formula, space group, case, method, remark, result
Ni_Co defect 0.1 Å beneath the Co/Si-terminated (100) surface of CoSi, -, -, BEEF-vdW on rescaled rev-vdW-DF2 geometries, the same calculation in rev-vdW-DF2 missed its lab check on pure metals, energy change on moving the impurity to this site from an equivalent site 4.3 Å below the surface -0.39 eV
W, Im-3m, Re on W's site at the top of the slip by 1/2[1-11] on (110), PBEsol on r2SCAN geometries, not checked against measurements, "ΔE_seg (site adjacent to the fault plane, nearest position, negative = segregation favored) -0.234 eV"
zinc monoxide, P63mc, "I substituting for O at the I2 intrinsic stacking fault on (0001), charge +1", PBEsol on r2SCAN geometries, not checked against measurements, "dopant segregation energy at the site closest to the fault plane, taken from the side of the polar fault with the lower dopant energy, negative values meaning segregation is favored -0.034 eV"
indium monoarsenide, F-43m, "bismuth on an arsenic site at an antiphase domain boundary lying on (110), after sliding sideways from the ideal structure, charge 0", HSE06 on r2SCAN geometries, not checked against measurements; the reference site may not be converged, "ΔE_seg (site adjacent to the fault plane, nearest position, negative = segregation favored) -0.242 eV"
Ru, P63/mmc, Sn on Ru's site at the top of the slip by 1/3[-12-10] on (10-10), r²SCAN, not checked against measurements, "ΔE_seg (site adjacent to the fault plane, nearest position, negative = segregation favored) -0.729 eV; minimum segregation energy among sites near the fault, negative if attractive -0.738 eV"
platinum substituting for a single nickel atom 0.7 Å beneath the nickel-terminated (100) surface of delta-Ni2Si, -, axes b < a < c, rev-vdW-DF2, this method missed its lab check on pure metals, energy change on moving the impurity to this site from an equivalent site 3.8 Å below the surface -0.43 eV
gold, Fm-3m, substitutional Os on the Au site at the (111) intrinsic stacking fault, RPBE on r2SCAN geometries, not checked against measurements; this method finds another magnetic state, "ΔE_seg (site adjacent to the fault plane, nearest position, negative = segregation favored) 0.102 eV; minimum segregation energy among sites near the fault, negative if attractive 0.008 eV"
SiC, P63mc, "Ga on Si's site at the stacking fault (4,1) on (0001), 4H polytype, Zhdanov numbers counted towards the Si face, charge -1", PBEsol on rescaled r2SCAN geometries (VASP), not checked against measurements; uncertain by about 0.005 eV from the potential step across the fault, "segregation energy (on the site nearest the fault plane, negative if bound, from the bulk's hexagonal site, from the side of the polar fault on which the guest's energy is lower) 0.021 eV; segregation energy (on the lowest site near the fault, negative if bound, from the bulk's hexagonal site, from the side of the polar fault on which the guest's energy is lower) -0.060 eV"